Relaxed structures from a DFT study of Al on Zr's site near the interface of amorphous ZrO2 on amorphous Al2O3

They can include metastable forms and reference structures, such as a clean host or a free molecule. Learned potentials proposed many of the starting structures, and made any amorphous part.

A periodic cell (Al53O158Zr39, net moment 1 μB), relaxed in HSE06:
250
Lattice="11 0 0 0 11 0 0 0 23.5601" pbc="T T T"
Al 3.269 7.136 0.089
O 0.689 4.515 0.157
Zr 10.997 6.559 0.167
Zr 1.083 9.487 0.387
Zr 4.599 2.235 0.462
O 9.582 3.081 0.52
O 7.077 7.246 0.499
O 2.28 0.17 0.572
O 3.715 5.415 0.569
Zr 8.093 1.801 0.799
O 10.033 8.274 1.033
Zr 7.999 8.893 1.027
Zr 4.418 9.981 1.051
O 1.61 7.583 1.255
O 8.51 10.94 1.397
O 4.331 7.754 1.458
O 7.379 4.994 1.617
O 0.837 1.961 1.676
O 6.258 9.778 1.733
O 4.317 1.056 2.041
O 4.954 3.662 2.044
Zr 5.291 5.77 1.954
O 10.176 5.827 2.088
Zr 10.974 3.829 2.179
O 0.661 9.879 2.338
O 6.942 1.652 2.597
O 3.223 9.854 2.665
Zr 2.037 0.619 2.778
Zr 10.573 8.129 3.035
O 8.461 8.937 3.101
O 1.534 4.295 3.185
Zr 2.936 7.899 3.253
Zr 7.365 10.779 3.337
Zr 8.272 5.351 3.402
O 3.876 6.111 3.409
O 6.631 6.683 3.441
Zr 5.149 2.403 3.643
O 9.464 3.595 3.58
O 1.156 7.129 3.846
O 3.2 1.721 4.126
O 8.971 0.633 4.234
O 6.943 3.948 4.236
O 9.423 6.959 4.388
O 0.948 0.775 4.481
O 6.135 9.646 4.507
Zr 2.654 4.894 4.693
O 4.426 3.923 4.777
Zr 7.505 7.956 4.918
O 10.978 9.03 4.911
Zr 8.321 2.461 4.989
O 3.492 8.5 5.062
O 6.414 1.519 5.187
Zr 10.382 10.843 5.552
O 7.627 5.976 5.754
O 8.607 9.501 5.764
O 1.704 3.55 5.917
Zr 2.254 1.499 5.997
Zr 5.888 4.806 6.029
O 1.919 6.257 6.008
Zr 0.163 7.234 5.951
Zr 4.772 9.505 6.144
O 9.981 1.869 6.227
O 4.087 0.476 6.296
O 10.565 5.208 6.445
O 4.354 5.98 6.574
O 7.871 3.46 6.682
O 6.508 8.358 6.659
O 1.264 10.941 6.804
O 4.941 3.305 7.213
Zr 5.726 1.438 7.444
O 1.159 8.17 7.448
Al 0.818 4.004 7.473
Zr 8.603 5.174 7.541
O 7.782 0.852 7.649
O 9.677 7.035 7.618
Zr 7.793 9.78 7.583
O 9.924 10.493 7.625
Zr 2.935 6.913 7.698
O 3.804 8.777 7.947
O 5.808 10.399 7.915
O 1.524 2.368 8.005
O 6.574 5.242 8.013
Zr 9.615 1.643 8.228
O 10.182 3.729 8.391
O 1.64 5.341 8.409
Zr 0.758 9.906 8.47
O 4.009 1.009 8.917
Zr 5.18 4.237 9.042
O 6.187 2.409 9.225
O 8.366 9.126 9.402
O 0.01 0.73 9.546
O 4.174 6.046 9.46
Zr 4.332 10.044 9.543
O 8.663 5.536 9.563
Zr 2.291 1.795 9.8
O 3.299 3.625 9.787
O 2.216 10.424 9.82
Zr 9.533 7.383 9.927
O 0.073 8.711 10.039
O 8.977 2.215 10.087
O 2.319 7.385 10.184
O 5.79 8.512 10.18
Zr 2.196 5.317 10.378
Zr 9.672 4.039 10.624
O 0.892 3.743 10.664
O 5.88 10.947 10.677
Zr 5.635 1.884 11.101
O 5.663 4.034 11.074
O 10.68 6.065 11.104
Zr 4.511 7.26 11.1
Zr 7.324 9.587 11.157
O 3.667 9.086 11.441
Zr 10.236 0.85 11.465
O 3.74 1.596 11.482
Zr 1.577 8.925 11.547
O 8.512 7.843 11.587
O 1.33 1.451 11.758
O 8.278 0.308 11.89
O 8.31 4.469 12.146
O 10.224 2.73 12.245
O 3.248 5.93 12.168
O 6.221 6.559 12.188
Al 6.589 4.829 12.272
O 0.004 10.111 12.284
Al 0.93 3.188 12.38
Al 2.763 1.218 12.932
O 6.506 2.076 12.917
Al 10.81 6.271 12.878
O 1.161 7.457 13.001
Al 7.601 7.344 13.109
O 7.007 9.094 13.128
O 0.69 4.775 13.252
O 2.138 10.474 13.416
Al 8.14 1.316 13.492
O 2.237 2.891 13.571
O 9.142 6.322 13.693
O 4.268 0.638 13.843
O 9.851 0.742 13.835
Al 2.774 6.576 13.793
O 6.659 4.625 14.033
Al 8.446 4.549 14.13
O 3.569 8.18 14.132
Al 0.349 10.668 14.062
Al 5.658 1.517 14.396
O 8.671 2.811 14.43
Al 3.6 10.009 14.438
O 4.416 5.864 14.635
O 7.059 0.439 14.693
Al 6.872 9.665 14.812
Al 1.529 4.072 14.862
O 6.801 7.336 14.887
O 0.857 1.184 15.099
Al 10.23 2.109 15.089
Al 4.924 7.534 15.173
Al 5.43 4.615 15.285
O 1.979 5.816 15.252
O 5.201 9.483 15.413
O 10.82 9.632 15.393
O 5.249 2.818 15.538
O 10.831 3.817 15.509
O 8.235 9.171 15.826
O 8.434 5.202 15.966
O 3.066 10.779 15.963
Al 8.209 7.306 16.083
Al 2.189 1.321 16.237
O 2.391 3.173 16.185
O 9.979 7.077 16.393
O 9.615 1.212 16.49
Al 9.316 10.415 16.539
Al 10.234 5.178 16.618
Al 0.053 8.455 16.688
O 4.331 7.35 16.835
Al 2.25 6.239 16.993
O 5.842 4.875 17.05
Al 4.335 10.315 17.19
Al 5.493 2.424 17.316
O 1.621 7.911 17.346
O 5.282 0.749 17.435
O 7.239 2.85 17.524
Al 7.63 4.657 17.5
O 0.705 5.494 17.543
Al 8.491 1.651 17.742
O 7.347 7.146 17.663
O 10.349 9.704 17.811
O 8.012 10.972 17.809
O 2.453 1.528 17.948
Al 2.516 3.372 17.975
Al 5.608 7.623 17.989
O 9.564 4.373 18.118
O 3.172 5.169 18.077
O 5.53 9.349 18.185
O 2.964 10.064 18.407
O 4.386 3.159 18.58
Al 4.882 4.976 18.626
Al 2.114 8.651 18.885
Al 6.876 10.234 18.891
O 1.137 3.538 19.145
Al 0.119 5.039 19.222
O 7.581 5.105 19.243
O 9.089 2.054 19.32
O 5.29 6.582 19.349
Al 7.983 6.942 19.45
Al 10.665 10.374 19.425
Al 2.647 0.498 19.459
O 9.712 6.833 19.665
O 7.639 8.835 19.683
O 0.823 0.629 19.761
Al 8.776 3.83 19.776
O 0.65 8.975 19.839
O 1.099 6.225 20.178
O 3.015 7.916 20.182
O 6.655 0.411 20.275
Al 0.961 2.307 20.401
O 5.296 4.434 20.45
O 2.714 1.998 20.474
Al 3.936 3.215 20.591
Al 10.982 7.538 20.603
O 9.411 10.786 20.568
Al 8.213 1.275 20.706
O 10.218 4.218 20.746
O 3.705 10.629 20.773
O 7.78 3.031 21.045
Al 2.664 6.306 21.021
Al 5.685 6.078 21.173
O 7.228 6.959 21.16
O 2.947 4.524 21.364
Al 7.207 8.694 21.386
Al 3.931 8.875 21.394
Al 5.228 0.282 21.457
O 5.022 2.22 21.606
O 5.627 9.368 21.697
Al 6.33 3.458 21.846
O 4.292 6.951 21.944
O 0.42 2.416 22.113
O 0.022 8.045 22.305
Al 9.475 10.632 22.317
O 8.413 1.017 22.483
Al 10.305 3.854 22.563
O 6.356 5.065 22.58
O 8.348 9.299 22.584
O 1.922 6.351 22.676
O 9.369 5.49 22.957
Al 2.459 4.553 23.131
O 3.098 8.932 23.065
O 0.007 10.95 23.073
O 5.039 0.352 23.244
Al 1.237 1.554 23.507
O 6.525 2.703 23.519
O 2.741 2.786 23.465
Al 7.699 5.687 23.541

A periodic cell (Al53O158Zr39, charge +1), relaxed in HSE06:
250
Lattice="11 0 0 0 11 0 0 0 23.5601" pbc="T T T"
Al 7.769 5.661 0.011
Al 3.303 7.117 0.011
Zr 0.088 6.511 0.145
O 0.761 4.478 0.164
Zr 1.132 9.442 0.33
Zr 4.657 2.312 0.457
O 3.754 5.397 0.509
O 2.334 0.147 0.551
O 9.657 3.063 0.564
O 7.135 7.206 0.578
Zr 8.142 1.818 0.824
Zr 4.494 9.984 0.904
O 10.13 8.217 1.087
Zr 8.104 8.857 1.061
O 1.733 7.533 1.173
O 4.404 7.774 1.335
O 8.55 10.943 1.437
O 0.938 1.964 1.691
O 7.473 4.963 1.658
O 6.307 9.76 1.654
Zr 5.376 5.808 1.844
O 4.375 1.161 2.021
O 5.03 3.73 2.042
O 10.453 5.808 2.112
Zr 0.018 3.797 2.266
O 0.923 9.693 2.359
O 3.469 9.929 2.616
Zr 2.131 0.566 2.727
O 7.007 1.697 2.659
Zr 10.759 7.887 3.056
Zr 3.038 8.001 3.086
O 8.436 8.922 3.126
O 3.936 6.179 3.307
Zr 7.316 10.765 3.258
O 6.588 6.624 3.433
Zr 8.19 5.243 3.529
O 9.403 3.506 3.571
O 1.421 4.106 3.594
Zr 5.128 2.475 3.654
O 1.448 6.943 3.744
O 3.241 1.638 4.128
O 9.386 6.864 4.306
O 8.848 0.44 4.408
O 0.991 0.616 4.434
O 6.865 3.895 4.376
O 6.204 9.632 4.537
Zr 2.611 5.296 4.615
O 4.237 3.995 4.72
Zr 7.472 7.942 4.848
O 0.063 8.861 4.837
O 3.533 8.465 4.977
Zr 8.302 2.35 5.062
O 6.332 1.539 5.238
Zr 10.436 10.707 5.531
O 7.517 5.942 5.726
Zr 2.304 1.274 5.93
O 8.874 9.056 5.931
Zr 5.652 4.899 5.983
O 10.083 1.783 6.114
O 1.46 5.97 6.21
Zr 10.578 7.329 6.222
Zr 4.763 9.392 6.174
O 4.093 0.358 6.286
O 10.15 5.32 6.378
O 4.025 6.027 6.414
O 6.493 8.322 6.642
O 1.696 3.308 6.752
O 1.309 10.748 6.756
O 8.062 3.272 6.865
O 4.932 3.281 7.135
Al 0.523 4.622 7.315
Zr 5.728 1.38 7.385
O 7.769 0.757 7.492
O 0.959 8.152 7.49
Zr 8.463 5.178 7.574
Zr 7.835 9.672 7.625
O 9.925 10.546 7.618
O 1.551 2.218 7.699
Zr 2.684 6.952 7.75
O 9.277 7.279 7.848
O 6.385 5.252 7.912
O 3.696 8.748 7.93
O 5.804 10.349 7.95
Zr 9.545 1.761 8.078
O 10.23 3.804 8.374
Zr 0.703 9.947 8.531
O 1.355 5.551 8.599
O 3.923 0.984 8.884
Zr 5.086 4.173 9.011
O 6.135 2.368 9.203
O 0.122 0.895 9.448
O 4.072 6.008 9.415
O 8.362 9.307 9.508
Zr 4.292 10.033 9.533
O 3.172 3.63 9.614
O 8.565 5.503 9.592
Zr 2.265 1.791 9.835
O 2.184 10.418 9.871
O 8.971 2.219 10.005
Zr 9.454 7.407 9.968
O 5.77 8.509 10.14
O 0.024 8.738 10.063
O 2.301 7.424 10.171
Zr 2.147 5.337 10.433
Zr 9.65 4.044 10.6
O 0.886 3.732 10.683
O 5.766 10.945 10.736
O 5.592 4.042 11.044
Zr 4.497 7.254 11.048
Zr 5.629 1.889 11.113
O 10.627 6.075 11.108
Zr 7.26 9.636 11.201
Zr 10.215 0.861 11.398
O 3.684 1.689 11.439
O 3.666 9.07 11.445
O 8.411 7.863 11.596
Zr 1.565 8.939 11.569
O 1.3 1.446 11.761
O 8.242 0.366 11.876
O 8.276 4.457 12.126
O 10.179 2.71 12.201
Al 6.556 4.822 12.25
O 3.217 5.958 12.166
O 6.171 6.555 12.178
O 10.984 10.144 12.263
Al 0.881 3.185 12.392
Al 2.744 1.243 12.924
O 6.495 2.129 12.912
Al 10.774 6.279 12.883
O 1.134 7.462 12.996
Al 7.536 7.35 13.127
O 0.638 4.773 13.246
O 6.963 9.115 13.16
O 2.129 10.49 13.4
Al 8.145 1.36 13.484
O 2.215 2.909 13.557
O 9.103 6.333 13.682
O 4.272 0.666 13.787
O 9.842 0.765 13.824
Al 2.776 6.605 13.804
O 6.64 4.647 14.02
Al 0.331 10.699 14.05
Al 8.424 4.573 14.124
O 3.555 8.209 14.152
Al 5.648 1.551 14.39
O 8.676 2.842 14.424
Al 3.598 10.037 14.425
O 4.405 5.891 14.64
O 7.052 0.481 14.68
Al 6.869 9.713 14.832
Al 1.52 4.088 14.86
O 6.787 7.335 14.901
O 0.857 1.205 15.089
Al 10.226 2.127 15.095
O 1.969 5.831 15.238
Al 4.92 7.56 15.185
Al 5.429 4.645 15.29
O 5.198 9.518 15.425
O 10.817 9.653 15.382
O 5.246 2.844 15.54
O 10.835 3.825 15.519
O 8.232 9.192 15.826
O 3.09 10.831 15.939
O 8.44 5.216 15.97
Al 8.213 7.322 16.084
Al 2.193 1.35 16.227
O 2.401 3.198 16.173
O 9.987 7.092 16.381
O 9.618 1.226 16.489
Al 9.327 10.428 16.543
Al 10.244 5.194 16.616
Al 0.062 8.47 16.672
O 4.347 7.372 16.847
Al 2.26 6.252 16.982
O 5.86 4.894 17.052
Al 4.362 10.337 17.168
Al 5.514 2.446 17.315
O 1.631 7.925 17.321
O 5.304 0.772 17.437
O 7.258 2.869 17.529
Al 7.649 4.675 17.511
O 0.724 5.501 17.532
O 7.369 7.169 17.673
Al 8.506 1.666 17.752
O 10.368 9.716 17.809
O 8.032 10.984 17.818
O 2.484 1.554 17.934
Al 2.537 3.395 17.964
Al 5.63 7.648 17.995
O 9.594 4.392 18.128
O 3.195 5.19 18.068
O 5.551 9.374 18.186
O 2.981 10.081 18.375
O 4.412 3.186 18.589
Al 4.907 5.003 18.623
Al 2.137 8.665 18.855
Al 6.897 10.25 18.899
O 1.171 3.544 19.142
Al 0.155 5.04 19.213
O 9.114 2.07 19.326
O 7.618 5.125 19.255
Al 2.686 0.511 19.432
O 5.325 6.598 19.354
Al 10.697 10.388 19.422
Al 8.005 6.966 19.463
O 0.862 0.639 19.748
O 9.728 6.872 19.691
O 7.642 8.854 19.707
Al 8.82 3.851 19.788
O 0.689 8.994 19.835
O 1.129 6.25 20.137
O 3.06 7.923 20.134
O 6.702 0.427 20.287
Al 1.011 2.31 20.397
O 2.763 1.996 20.467
O 5.361 4.449 20.457
Al 3.994 3.215 20.553
Al 0.021 7.558 20.6
O 9.455 10.8 20.584
Al 8.26 1.292 20.724
O 3.775 10.638 20.731
O 10.27 4.228 20.76
Al 2.704 6.303 20.953
O 7.847 3.056 21.076
Al 5.728 6.088 21.177
O 7.26 6.975 21.187
O 2.989 4.522 21.301
Al 3.972 8.887 21.341
Al 5.27 0.325 21.44
Al 7.237 8.712 21.414
O 5.081 2.248 21.588
Al 6.381 3.485 21.843
O 5.653 9.382 21.763
O 4.321 6.957 21.91
O 0.46 2.393 22.11
O 0.089 8.057 22.315
Al 9.512 10.639 22.331
O 8.453 1.023 22.507
Al 10.361 3.825 22.58
O 6.389 5.086 22.623
O 1.953 6.317 22.605
O 8.403 9.289 22.612
O 9.429 5.465 22.992
O 3.105 8.935 22.989
Al 2.5 4.536 23.067
O 0.031 10.942 23.124
O 5.104 0.427 23.222
O 2.789 2.778 23.424
Al 1.299 1.555 23.507
O 6.597 2.732 23.524

A periodic cell (Al105O316Zr79, charge +1), relaxed in HSE06:
500
Lattice="11 11 0 -11 11 0 0 0 23.5601" pbc="T T T"
Al 3.285 7.124 0.052
O 0.698 15.491 0.141
Al 3.273 18.113 0.051
O 0.734 4.478 0.171
Zr 0.05 6.519 0.163
Zr 0.028 17.532 0.156
Zr 1.115 9.452 0.358
Zr 4.621 13.276 0.418
Zr 1.092 20.445 0.383
O 3.732 5.407 0.545
O -3.868 7.242 0.52
O 7.091 7.204 0.537
O 2.311 11.145 0.549
Zr -6.379 13.254 0.46
O -1.395 14.073 0.509
O 3.721 16.387 0.522
O -1.372 3.052 0.554
O -8.702 11.132 0.58
Zr -2.893 12.812 0.811
Zr 8.117 12.788 0.805
Zr -6.554 9.957 0.987
Zr 4.48 9.993 0.955
O -0.901 8.212 1.119
Zr -2.926 8.875 1.083
Zr 8.057 8.857 1.053
O -0.905 19.242 1.067
O 1.681 7.552 1.223
O 1.66 18.531 1.234
O -6.637 7.743 1.388
O 4.396 7.774 1.368
O 8.537 10.917 1.399
O -2.464 10.955 1.439
O -3.547 4.98 1.614
O -3.561 15.949 1.606
O 0.893 1.939 1.686
O -4.725 9.779 1.689
O 6.297 9.763 1.692
O 0.855 12.924 1.665
Zr 5.396 5.794 1.839
Zr -5.682 5.752 1.869
O -6.667 12.096 2.037
O 4.35 12.105 1.971
O -6.014 14.694 2.03
O 5.004 14.674 2.002
O -0.602 5.797 2.124
O -0.763 16.821 2.118
Zr 0.006 3.781 2.229
Zr -0.032 14.785 2.165
O 0.844 9.765 2.359
O 0.779 20.759 2.384
O 3.402 9.908 2.642
O 6.976 12.643 2.615
O -4.035 12.692 2.617
O -7.658 9.855 2.659
Zr 2.101 11.579 2.735
Zr -8.914 11.564 2.759
Zr -0.183 7.908 3.068
O 8.48 8.914 3.112
O -2.625 8.969 3.141
O 1.565 15.264 3.102
Zr -0.332 18.97 3.073
Zr 3.101 7.979 3.176
Zr 2.981 18.903 3.187
O 4.021 6.17 3.348
Zr 7.369 10.746 3.314
Zr -3.682 10.794 3.298
O 3.906 17.105 3.333
Zr -2.765 5.292 3.444
O -4.414 6.635 3.388
O 6.678 6.677 3.374
Zr -2.749 16.305 3.44
O 1.468 4.081 3.493
O -1.566 3.55 3.558
Zr -5.877 13.446 3.639
Zr 5.163 13.404 3.611
O -1.573 14.522 3.562
O 1.483 6.957 3.782
O 1.307 17.984 3.851
O -7.773 12.622 4.149
O 3.314 12.553 4.119
O 8.962 11.572 4.243
O -1.611 6.932 4.285
O -4.116 14.933 4.272
O 6.92 14.922 4.266
O -2.133 11.527 4.42
O 0.983 11.738 4.444
O -1.608 17.906 4.392
O 6.14 9.605 4.494
O -4.848 9.663 4.537
O -10.029 11.667 4.468
Zr 2.666 5.196 4.561
Zr 2.608 16.011 4.59
O 4.375 14.934 4.689
Zr -3.608 7.949 4.8
O 0.033 8.969 4.825
O -6.726 14.937 4.759
Zr 7.477 7.949 4.903
O -0.032 19.876 4.936
O -7.478 8.41 5.045
Zr -2.713 13.442 5.048
Zr 8.312 13.407 5.012
O 3.52 8.456 5.066
O -4.654 12.548 5.205
O 6.41 12.511 5.205
Zr 10.386 10.735 5.523
Zr -0.519 10.835 5.505
O -3.458 5.992 5.71
O 1.829 14.394 5.655
O -3.492 16.971 5.739
O 8.633 9.442 5.779
O -2.205 9.064 5.881
Zr -8.697 12.271 5.966
Zr 2.357 12.407 5.973
Zr -5.237 15.799 6.01
Zr 5.774 15.808 5.985
O -1.003 1.825 6.145
Zr -0.148 18.117 6.122
O 1.68 5.717 6.209
Zr -6.247 9.408 6.191
Zr 4.786 9.454 6.188
O 1.569 16.918 6.18
Zr -0.649 7.582 6.26
O -6.885 11.378 6.301
O -0.942 12.906 6.253
O -0.808 16.129 6.294
O 4.205 6.041 6.437
O 4.146 11.425 6.355
O -0.796 5.58 6.513
O 4.132 16.938 6.453
O -4.547 8.316 6.63
O -3.131 3.458 6.72
O 6.504 8.363 6.675
O -9.645 10.706 6.732
O -3.2 14.392 6.743
O 1.625 3.222 6.844
O 1.302 10.868 6.767
O -6.1 14.252 7.184
O 4.927 14.282 7.179
Zr 0.742 15.091 7.216
Al 0.564 4.698 7.317
O 0.943 8.114 7.404
Zr -5.249 12.379 7.402
Zr 5.795 12.43 7.448
O -3.221 11.71 7.53
Zr -2.499 16.195 7.536
O 1.087 19.056 7.483
Zr -2.54 5.202 7.572
Zr 2.79 6.901 7.639
Zr 7.836 9.766 7.606
O -1.052 10.439 7.555
O 9.987 10.502 7.614
O 7.841 11.843 7.614
Zr -3.169 9.559 7.666
Zr 2.83 17.874 7.724
O -1.561 18.215 7.699
O 1.356 2.136 7.761
O -1.937 7.537 7.916
O 3.687 8.766 7.937
O 1.639 13.309 7.915
O -4.587 5.307 7.955
O -7.266 8.721 7.958
O -5.19 10.338 7.97
O 5.836 10.388 7.96
O -4.583 16.242 7.974
Zr -1.263 1.721 8.149
Zr -1.496 12.581 8.216
O -0.789 3.824 8.3
O -0.967 14.689 8.428
Zr 0.762 9.913 8.484
Zr 0.768 20.841 8.479
O 1.378 5.638 8.606
O 1.557 16.393 8.552
O -7.099 11.971 8.873
O 4.06 12.05 8.988
Zr -5.919 15.188 9.02
Zr 5.114 15.221 9.03
O -4.867 13.363 9.221
O 6.215 13.444 9.22
O 4.039 6.035 9.404
O 4.109 17.049 9.435
O 0.151 0.812 9.487
O 8.376 9.234 9.467
Zr -6.693 10.016 9.544
Zr 4.318 10.067 9.547
O -0.021 11.739 9.5
O 3.141 3.623 9.608
O -2.358 5.555 9.578
O -2.606 9.439 9.605
O -2.412 16.538 9.559
O 2.212 10.478 9.814
Zr -8.717 12.769 9.838
Zr 2.259 12.798 9.81
O 3.251 14.647 9.781
O -8.798 10.358 9.862
Zr -1.534 18.399 9.912
O -1.938 2.235 10.014
Zr -1.544 7.48 10.016
O 0.043 19.703 10.043
O 0.068 8.734 10.056
O -2.094 13.148 10.087
O -5.211 8.503 10.161
O 5.757 8.517 10.155
O 2.278 18.374 10.245
O 2.313 7.448 10.323
Zr 2.138 5.361 10.434
Zr 2.148 16.316 10.497
Zr -1.337 4.08 10.621
O 0.853 14.701 10.649
Zr -1.406 15.021 10.602
O 0.856 3.765 10.689
O 5.825 10.952 10.742
O -5.253 10.95 10.75
O -0.372 6.108 11.14
Zr -6.494 7.246 11.085
Zr 4.45 7.298 11.067
Zr -5.351 12.895 11.137
Zr 5.565 12.898 11.072
O -5.442 15.038 11.057
O 5.621 15.064 11.056
O -0.368 17.042 11.083
Zr 7.294 9.617 11.177
Zr -3.766 9.651 11.246
Zr -0.771 0.867 11.422
Zr -0.833 11.829 11.449
O -7.324 9.055 11.462
O 3.67 9.148 11.458
O 3.664 12.645 11.489
O -7.297 12.678 11.451
O -2.588 7.886 11.64
Zr 1.565 8.955 11.607
O -2.56 18.837 11.574
Zr 1.567 19.923 11.561
O 1.317 1.459 11.76
O 1.258 12.421 11.76
O 8.271 11.347 11.86
O -2.815 11.371 11.953
O -2.709 4.468 12.135
O -2.778 15.449 12.109
O -0.807 2.719 12.237
O 3.23 5.922 12.184
O -4.816 6.56 12.207
O 6.152 6.569 12.18
O -0.85 13.716 12.218
O 3.255 16.927 12.202
Al -4.431 4.827 12.264
O -0.065 10.107 12.307
Al -4.492 15.838 12.26
O -0.013 21.131 12.261
Al 0.89 3.199 12.395
Al 0.856 14.158 12.372
Al -0.222 6.291 12.911
Al -8.254 12.242 12.932
Al 2.71 12.22 12.935
O 6.466 13.094 12.88
Al -0.227 17.263 12.857
O 1.138 7.471 13.037
O -4.535 13.136 12.958
O 1.133 18.442 13
O 6.991 9.107 13.141
Al -3.455 18.343 13.1
Al -3.466 7.355 13.164
O -4.06 9.109 13.208
O 0.662 15.767 13.214
O 0.647 4.783 13.261
O -8.878 10.485 13.402
O 2.098 10.469 13.414
Al 8.122 12.341 13.463
Al -2.888 12.364 13.529
O 2.213 2.908 13.569
O 2.177 13.882 13.558
O -1.898 6.332 13.71
O -1.897 17.305 13.663
Al 2.767 6.585 13.809
O -6.747 11.654 13.818
O 4.23 11.656 13.832
O 9.827 11.749 13.822
O -1.18 11.765 13.849
Al 2.764 17.591 13.815
O -4.359 4.634 14.028
Al -10.677 10.685 14.046
O -4.382 15.651 14.027
Al -2.575 4.563 14.14
O 3.555 8.196 14.133
Al 0.302 10.68 14.072
Al -2.6 15.57 14.12
O -7.456 8.195 14.168
O -2.35 2.823 14.419
Al -7.426 10.024 14.439
Al 3.582 10.021 14.432
Al -5.382 12.546 14.425
Al 5.629 12.538 14.371
O -2.344 13.846 14.447
O 4.39 5.887 14.652
O -3.973 11.486 14.728
O 7.034 11.465 14.665
O 4.394 16.879 14.667
Al 6.861 9.696 14.814
Al 1.511 15.069 14.848
Al 1.504 4.079 14.87
O -4.228 7.313 14.931
O 6.782 7.336 14.888
Al -4.155 9.719 14.868
O 0.84 1.196 15.085
Al -0.794 2.114 15.081
O 0.836 12.183 15.108
Al -0.787 13.122 15.107
Al -6.094 7.547 15.205
Al 4.913 7.556 15.179
O 1.952 16.812 15.243
O 1.958 5.82 15.255
Al -5.591 15.643 15.298
Al 5.425 15.632 15.293
O 5.19 9.503 15.415
O -0.213 9.64 15.405
O -0.193 20.642 15.38
O -0.191 3.819 15.514
O -5.826 9.508 15.452
O 5.242 13.832 15.533
O -0.176 14.824 15.504
O -5.788 13.853 15.551
O 8.219 9.184 15.824
O -2.791 9.181 15.85
O -2.577 5.199 15.984
O -7.952 10.799 15.954
O 3.053 10.781 15.957
O -2.583 16.216 15.963
Al -2.808 7.312 16.106
Al -2.805 18.316 16.08
O 2.369 3.181 16.187
Al -8.834 12.33 16.237
Al 2.181 12.322 16.232
O 2.385 14.175 16.171
O -1.035 7.079 16.402
O -1.03 18.085 16.373
Al 9.313 10.419 16.535
O -1.406 12.217 16.499
O 9.601 12.216 16.484
Al -0.777 5.178 16.628
Al -1.691 10.418 16.557
Al -0.78 16.186 16.607
Al 0.039 8.456 16.692
Al 0.048 19.46 16.671
O 4.331 7.373 16.843
O -6.666 7.371 16.868
Al 2.235 6.239 16.996
Al 2.229 17.234 16.987
O -5.161 15.892 17.059
O 5.844 15.88 17.059
Al -6.659 10.317 17.173
Al 4.339 10.315 17.175
O 1.609 7.911 17.34
Al -5.519 13.439 17.318
Al 5.492 13.43 17.31
O 1.614 18.91 17.327
O -5.736 11.768 17.395
O 5.271 11.758 17.426
Al -3.372 4.653 17.519
O 0.698 5.49 17.548
O 7.237 13.849 17.537
O -3.774 13.857 17.529
Al -3.372 15.664 17.503
O 0.691 16.495 17.536
O -3.649 7.161 17.695
Al 8.491 12.651 17.749
O -3.651 18.157 17.669
O -0.657 9.701 17.825
O -2.992 10.97 17.832
O 8.016 10.97 17.814
Al -2.528 12.653 17.753
O -0.649 20.706 17.804
O -8.551 12.535 17.946
O 2.46 12.534 17.938
Al 2.509 3.378 17.975
Al -5.386 7.644 18.016
Al 5.612 7.633 17.995
Al 2.517 14.375 17.962
O -1.43 4.369 18.133
O 3.172 5.178 18.076
O -1.445 15.373 18.108
O 3.169 16.174 18.065
O -5.459 9.372 18.208
O 5.537 9.36 18.189
O -8.033 10.064 18.391
O 2.965 10.063 18.393
Al 4.882 4.988 18.629
O -6.619 14.17 18.591
O 4.386 14.171 18.582
Al 4.88 15.99 18.623
Al 2.115 8.652 18.875
Al -4.1 10.219 18.929
Al 6.89 10.227 18.897
Al 2.12 19.647 18.866
O 1.141 14.534 19.132
O 1.145 3.537 19.154
Al 0.125 5.035 19.231
Al 0.122 16.035 19.213
O -3.413 16.111 19.248
O -1.896 2.047 19.323
O -3.404 5.107 19.26
O -1.918 13.058 19.325
O -5.701 6.586 19.364
O 5.3 6.588 19.356
Al -0.326 10.373 19.433
Al -8.343 11.493 19.447
Al 2.662 11.497 19.441
Al -0.326 21.369 19.42
Al -3.009 6.941 19.476
Al -3.013 17.944 19.455
O -1.281 6.834 19.694
O -3.354 8.828 19.732
O 7.636 8.829 19.7
O -1.286 17.839 19.67
Al -2.204 3.826 19.786
O 0.662 8.976 19.849
O -10.166 11.622 19.759
O 0.838 11.625 19.75
Al -2.217 14.835 19.775
O 0.661 19.971 19.831
O 1.108 6.229 20.17
O 3.03 7.91 20.158
O 1.105 17.228 20.154
O 3.028 18.911 20.159
O -4.328 11.413 20.292
O 6.678 11.409 20.275
Al 0.977 2.296 20.403
Al 0.98 13.3 20.388
O -8.27 12.985 20.474
O 2.731 12.991 20.464
O -5.677 15.434 20.453
O 5.321 15.436 20.453
Al -0.003 7.54 20.617
O -1.573 10.793 20.582
O 9.427 10.772 20.576
Al -7.043 14.203 20.569
Al 3.955 14.212 20.564
Al -0.008 18.537 20.598
O 3.736 10.627 20.747
Al -2.772 12.281 20.724
Al 8.238 12.269 20.714
O -0.767 15.221 20.735
O -0.762 4.207 20.765
O -7.27 10.621 20.755
Al 2.68 6.296 20.991
Al 2.672 17.298 20.988
O -3.188 14.045 21.071
O 7.805 14.028 21.053
Al -5.307 6.075 21.18
Al 5.698 6.075 21.174
O -3.758 6.946 21.196
O -3.758 17.95 21.181
O 2.966 4.514 21.336
O 2.955 15.517 21.327
Al -3.779 8.682 21.44
Al 7.218 8.687 21.405
Al -7.06 8.871 21.374
Al 3.945 8.873 21.363
Al 5.25 11.294 21.431
Al -5.761 11.289 21.454
O -5.956 13.222 21.592
O 5.042 13.232 21.59
O -5.366 9.36 21.736
O 5.636 9.361 21.723
Al -4.657 14.461 21.844
Al 6.353 14.465 21.838
O -6.706 6.945 21.93
O 4.3 6.944 21.927
O 0.438 2.387 22.118
O 0.423 13.394 22.095
O 0.05 8.047 22.327
Al -1.51 10.633 22.33
Al 9.493 10.615 22.326
O 0.04 19.037 22.309
O -2.577 12.011 22.501
O 8.442 12.007 22.49
Al -0.678 14.836 22.544
Al -0.662 3.822 22.583
O -4.644 5.067 22.611
O 1.935 6.325 22.646
O -2.615 9.289 22.622
O 8.373 9.273 22.603
O -4.648 16.066 22.609
O 1.922 17.327 22.641
O -1.604 16.479 22.95
O -1.591 5.465 22.984
O -7.919 8.916 23.032
O 3.095 8.926 23.02
Al 2.484 4.534 23.102
O 0.018 10.938 23.1
Al 2.457 15.532 23.093
O 0.02 21.927 23.1
O -5.954 11.373 23.234
O 5.095 11.387 23.208
O 2.762 2.767 23.446
O 2.74 13.769 23.43
Al 1.265 1.53 23.509
Al -3.265 5.686 23.533
Al 1.25 12.531 23.491
O -4.453 13.702 23.514
O 6.571 13.704 23.506
Al -3.262 16.667 23.529
